| crystal | symmetry | case | method | E_strain [meV per atom] | axial stress under uniaxial loading (tensile positive) [GPa] |
|---|---|---|---|---|---|
| CdZnSn2Sb4 | I-4 | uniaxial strain ε = -1% along [100] | MACE-MPA-0 (machine-learned potential) | 0.226 | -0.208 |